Calculated properties

SnGeSi₂O₈ (Pmmm, No. 47) was studied in PBEsol, where its electron effective mass equals 0.30 m0.
Within r2SCAN, TlGeI₃ (R3m, No. 160) (-0.8% uniaxial strain along [0001]) is found to have an electron effective mass of 0.32 m0.
Y2Al3BN6 (P3m1) (on the lattice of Sc2Al3BN6) was studied in r2SCAN, where its electron effective mass equals 0.31 m0.
SiGe (Pm) (+0.8% uniaxial strain along [010]) was studied in PW91 (remark: doubtful: the gap is so narrow that the bands may be inverted), where its electron effective mass equals 0.13 m0.
In2GaAlO6 (R3) (+2.25% uniaxial strain along [0001], other dimensions held) was studied in PBE, where its electron effective mass equals 0.20 m0.
Within PBEsol, HfSiO₄ (Imm2, No. 44) is found to have an electron effective mass of 0.66 m0.
In experiments on ZnO (phase not stated), the electron mass is 0.275 m_e (6 K, cyclotron resonance). Within r2SCAN+D3(BJ), ZnO (R3̄m, No. 166) is found to have an electron effective mass of 0.22 m0.
WCrO₆ (Pm, No. 6) was studied in r2SCAN+rVV10, where its electron effective mass equals 1.65 m0.
In experiments on unstrained BaTiO3 (phase not stated), the electron mass is 10 m_e (smallest effective mass, slightly oxygen-deficient). cubic BaTiO3 (Pm-3m) (+1% uniaxial strain along [001]) was studied in PBEsol+U, where its electron effective mass equals 0.62 m0.
NbReS₂Se₂ (Cm, No. 8) was studied in PBE+D3(BJ) (remark: doubtful), where its electron effective mass equals 0.59 m0.
Within PBEsol, BaAg2GeS4 (I-42m) (+3% biaxial strain in the (001) plane) (remark: doubtful: the gap is so narrow that the bands may be inverted) is found to have an electron effective mass of 0.19 m0.
W₂SSe₃ (C2/m, No. 12) (+1.5% shear strain between [010] and [100]) was studied in rev-vdW-DF2 (remark: doubtful), where its electron effective mass equals 0.50 m0.